Formula & Theory & Remark & Result \\
\hline
bcc W(110)/tetragonal ScPO4(110) junction & r2SCAN+rVV10 & this method failed a lab check: work of separation & work of separation (WoS) 1.28 J m⁻² \\
hexagonal BeO(10-10)/rhombohedral RbSmO2(10-11) heterojunction & r2SCAN+rVV10 with HSE06 band edges & 4f levels left out & valence band offset Ev(BeO) − Ev(RbSmO2) -3.22 eV; conduction band offset Ec(BeO) − Ec(RbSmO2) 1.49 eV \\
film of V(110) on SrHfO3(001) & r2SCAN+rVV10 & - & interfacial separation 1.39 Å \\
hexagonal Ti(10-10)/rock-salt MgO(100) junction & r2SCAN+rVV10 & this method failed a lab check: work of separation & work of separation (WoS) 1.77 J m⁻² \\
cubic BP(111)B covered by trigonal Ta2C(0001), coincidence cell 2 & r2SCAN+rVV10 with HSE06 band edges & this method failed a lab check: a barrier's change between two metals on one substrate & barrier height ΦBn 1.44 eV; barrier height ΦBp 0.506 eV \\
tetragonal HfO2(100) covered by bcc W(110), coincidence cell 2 & r2SCAN+rVV10 with HSE06 band edges & this method failed a lab check: a barrier's change between two metals on one substrate & barrier height ΦBn 2.08 eV; barrier height ΦBp 4.23 eV \\
rock-salt MgO(100)/cubic Ba2MgWO6(100) heterojunction & r2SCAN+rVV10 with HSE06 band edges & - & valence band offset Ev(MgO) − Ev(Ba2MgWO6) 0.494 eV; conduction band offset Ec(MgO) − Ec(Ba2MgWO6) 2.90 eV \\
β-TeO3(01-12)/rhombohedral Al2O3(01-12) junction & r2SCAN+rVV10 & - & work of separation (WoS) 2.05 J m⁻²; shortest interatomic distance across the interface 1.71 Å; interface dipole 3.00 eV \\